Simulation summary

Crystal & Symmetry & Theory & Volume [Å³ per atom] \\
\hline
orthorhombic GaPdSc2 & Pmma & r2SCAN meta-GGA & 18.3 \\
tetragonal VCuF6 & I4/mmm & r2SCAN meta-GGA & 14.4 \\
orthorhombic Ti4Nd3O12 & Pnma & r2SCAN+U & 12.1 \\
Ta2WAu & Cmmm & r2SCAN meta-GGA & 17.1 \\
CaMgTi2O6 & R3 & r2SCAN meta-GGA & 11.1 \\
orthorhombic Ru6TiSc5 & Immm & r2SCAN meta-GGA & 15.9 \\
rhombohedral Co4Fe3 & R-3m & r2SCAN meta-GGA & 11.3 \\
monoclinic PuAgTlBr5 & C2/c & r2SCAN+U & 35.8 \\